DFT results

At the rev-vdW-DF2 level, IrSn2Pb2 [Pnc2] shows a reflectivity R(λ = 589 nm) of 63.96 %, a refractive index at a wavelength of 193 nm of 0.722 and a k at 193 nm of 2.189.
At the DD-RSH-CAM level, SrNi2F6 [C2/m] shows a reflectivity R(λ = 589 nm) of 1.943 %, a refractive index at a wavelength of 589 nm of 1.324, a k at 589 nm of 0.000, a refractive index at a wavelength of 193 nm of 1.346 and a k at 193 nm of 0.000.
According to r2SCAN, V4GaSi [P4/mmm] has a reflectivity R(λ = 589 nm) of 53.60 %, a refractive index at a wavelength of 589 nm of 3.995, a refractive index at a wavelength of 193 nm of 1.741 and a k at 193 nm of 2.060.
At the PBEsol level, Ba2Mg6Si2Ge [Amm2] shows a reflectivity R(λ = 589 nm) of 55.95 %, a refractive index at a wavelength of 589 nm of 3.689, a k at 589 nm of 3.393, a refractive index at a wavelength of 193 nm of 0.578 and a k at 193 nm of 1.623.
At the PBEsol level, WAu4 [I4/m] shows a reflectivity R(λ = 589 nm) of 50.73 % and a k at 589 nm of 2.800.
According to r2SCAN, Au5Sn [C2/m] has a reflectivity R(λ = 589 nm) of 76.33 % and a k at 193 nm of 1.740.
At the LAK level, TiNH [P4/nmm] shows a reflectivity R(λ = 589 nm) of 35.08 %, a refractive index at a wavelength of 589 nm of 3.876, a k at 589 nm of 0.327, a refractive index at a wavelength of 193 nm of 2.073 and a k at 193 nm of 1.633.
According to PBEsol, OsAlO4 [P2_1/c] (remark: doubtful) has a reflectivity R(λ = 589 nm) of 23.56 %, a refractive index at a wavelength of 589 nm of 2.467, a k at 589 nm of 0.943, a refractive index at a wavelength of 193 nm of 2.307 and a k at 193 nm of 0.492.